Calculated properties

Formula; Space group; Case; Functional; Remark; Result
tetragonal Mg₆LaSc; #123; Nb on the Sc site, 1/4 substitution; r2SCAN+rVV10+SOC; -; density of states within about 0.4 eV of the Fermi level 0.533 states/eV per atom
AgAt; F-43m; (110) surface, 7.0 Å film; r2SCAN; -; surface energy 0.09 J/m²
monoclinic BaLaNiBiO₆; #8; neutral O vacancy (site 3 of 4), 30-site supercell; HSE06; doubtful: the cells may be in different spin or electronic states, so their differences needn't come from the stated change; net spin moment of the cell 6 μB
RhPdNiAl; F-43m; Zn substituting for Ni, 1 in 8; r2SCAN+rVV10; -; "density of states within about 0.4 eV of the Fermi level 0.617 states/eV per atom; spin polarisation near the Fermi level -60.84 %; largest spin moment on one atom 0.893 μB"
Rb2PdI6; Fm-3m; (111) surface, 6.4 Å film; r2SCAN; -; electron affinity 5.18 eV
monoclinic Ag₈SbP₂; #12; -; HSE06; -; calculated band gap 0.00 eV
aluminum; -; (0001) slab, t ≈ 14 Å, outermost Al atoms replaced with In; LDA; -; work function 4.03 eV
monoclinic Bi₅SbSe₃Te₆; #8; -; rev-vdW-DF2; -; calculated band gap 0.26 eV